Computed values

formula & system & method & remark & quadrupole coupling C_Q of ¹⁷O [MHz] & field-gradient asymmetry η \\
\hline
melt-quenched amorphous InGaZnO4 (quench rate 3 K/ps) & O atom (bonded to 3 In and 1 Zn; 3.42 Å from the defect) at an O vacancy holding one H (charge +1; as H on metal; the missing O was bonded to 2 In and 1 Ga; nearest metals Ga at 1.9 Å, In at 2.0 Å, In at 2.4 Å, Ga at 3.3 Å and Zn at 3.4 Å) & r²SCAN & such values missed their lab check; a learned potential made the glass & 2.65 & 0.85 \\